| Compound | Case | Method | Remark | Result |
|---|---|---|---|---|
| reaction Mo(EtCp)2* + O* → Mo(cyclo[C(CH2CH2)CHCHCHCH])(EtCp)* + OH* on Mo(110) | - | optB88-vdW//rev-vdW-DF2 | this method puts whole depositions too far uphill | reaction energy for separately adsorbed reactants and products 0.87 eV |
| bond-breaking step NH3* → NH2* + H* on nitrogen-precovered rhodium (111), 6.0 N nm⁻² | A = 1.01 nm² | RPBE//rev-vdW-DF2 | not checked against measurements; the layer rearranges into a lower form than its reference; the layer has a lower arrangement that the search missed | reaction energy for separately adsorbed reactants and products 0.84 eV |
| C2(ads) → 2 C(ads) on Ir(211) | - | optB88-vdW//rev-vdW-DF2 | not checked against measurements | reaction energy for separately adsorbed reactants and products 0.02 eV |
| amorphous Al2O3 with 7.2 OH per nm² | reaction [C2H5O]* + Mo(PhEt)2 → [C2H5O]Mo(PhEt)* + PhEt (Mo(PhEt)2 = bis(ethylbenzene)molybdenum) at a full inhibitor layer of ethanol (bound by EtOH + OH* → C2H5O* + H2O; 5.4 per nm²), 1.11 nm² cell | optB88-vdW//r²SCAN+rVV10 | not checked against measurements; one patch of a glass that a learned potential made; the separated products may be too high; the slab has a lower form | reaction energy to the fully separated products, referenced to the separated reactants 2.03 eV |
| dissociation of adsorbed CH2 into CH* and H* on Si-terminated NiSi2(111) | - | optB88-vdW//rev-vdW-DF2 | not checked against measurements | reaction energy for separately adsorbed reactants and products 0.45 eV |
| reaction Al(N(CH3)2)I* → AlI* + N(CH3)2* on Al-terminated θ-CuAl2(001) | - | r²SCAN+rVV10//rev-vdW-DF2 | this method puts whole depositions too far uphill | reaction energy for separately adsorbed reactants and products 0.58 eV |
| clean AlN(11-20) | reaction Si (adatom) + Al (top layer) → Si (top layer) + Al (adatom) (an adatom's exchange into the top layer), 1.07 nm² cell | HSE06-D3(BJ)//r²SCAN+rVV10 | not checked against measurements | E_rxn -0.46 eV |
| the reaction AlBrI2* → AlI2* + Br* on Al-terminated Al3Ti(110) | - | RPBE//rev-vdW-DF2 | this method puts whole depositions too far uphill | reaction energy for separately adsorbed reactants and products -0.06 eV |
| amorphous Si2N2O with 1.7 NH2, 3.4 OH and 3.4 NH per nm² | reaction N-H* + HfCp(NMe2)3 → N-Hf(C5H5)(NMe2)2* + HNMe2 (HfCp(NMe2)3 = (cyclopentadienyl)tris(dimethylamido)hafnium), 1.18 nm² cell | optB88-vdW//r²SCAN+rVV10 | not checked against measurements; its edge-sharing tetrahedra may be unusually reactive; one patch of a glass that a learned potential made; the slab has a lower form | final-state energy with products adsorbed, relative to reactants at infinite separation -1.21 eV; reaction energy to the fully separated products, referenced to the separated reactants -0.96 eV; energy of desorption of the volatile product 0.25 eV |
| clean Si(001)-(2×1) with one Sn substituted at the closest like top-layer site that is not bonded to the reaction site | reaction PH3(g) → PH2* + H* (dissociative adsorption) at the two atoms of one dimer (bare Si and bare Si), surface supercell of 2.36 nm² | RPBE//r²SCAN+rVV10 | not checked against measurements | ΔE_rxn from the separated reactants to the product -1.68 eV |
| clean Pt(111) | reaction Ru(tmm)(CO)3 → Ru(tmm)(CO)2* + CO* (Ru(tmm)(CO)3 = tricarbonyl(trimethylenemethane)ruthenium) at a full inhibitor layer of ethanol (bound by EtOH → C2H5O* + ½ H2; 4.2 per nm²), less one molecule per cell,, supercell area of 1.67 nm² | optB88-vdW//r²SCAN+rVV10 | not checked against measurements | final-state energy with products adsorbed, relative to reactants at infinite separation -0.18 eV |
| *CH2CNC → *CHCNC + *H over Ru(10-15) | - | RPBE//rev-vdW-DF2 | not checked against measurements | reaction energy for separately adsorbed reactants and products 0.25 eV |
| IrSi(011) surface reaction cyclo[C(CH2CH3)(SiH2)CHCHCHCH]* → cyclo[C(CH2CH3)(SiH)CHCHCHCH]* + H* (silicon termination, unit cell with b < a < c) | - | optB88-vdW//rev-vdW-DF2 | not checked against measurements | reaction energy for separately adsorbed reactants and products -0.01 eV |
| CH2NH(ads) → CH2N(ads) + H(ads) on Si-terminated tetragonal MoSi2(112) | - | optB88-vdW//rev-vdW-DF2 | not checked against measurements | reaction energy for separately adsorbed reactants and products -0.22 eV |
| the reaction CH3CCHC(CH3)O* → CH3CCHCCH3* + O* on Al/Rh-terminated RhAl(110) | - | r²SCAN+rVV10//rev-vdW-DF2 | not checked against measurements | reaction energy for separately adsorbed reactants and products -0.31 eV |
| splitting of surface-bound SiI2OC(CH3)(CHC(CH3)(O)) into surface-bound acac and SiI2 fragments on the CoSi2(111) slab terminated by silicon | acac: acetylacetonate | rev-vdW-DF2 | not checked against measurements | reaction energy for separately adsorbed reactants and products 0.53 eV |